Formula; Case; Method; Remark; Kinetic energy of the atoms that stay (at the run's end, after 372 fs) [eV]; Gain in potential energy (at the run's end, after 372 fs) [eV]; Energy carried off by the damping that stands for the surrounding solid (at the run's end, after 372 fs) [eV]
clean Pt(111); one impact of a neutral 6.8 eV Xe atom, impact at 30° to the surface normal on a slab at 0 K, incoming line at perpendicular distances of 1.91 and 0.58 Å from two uppermost Pt atoms; r²SCAN molecular dynamics; one trajectory, not a mean; 2.41; 1.28; 0.88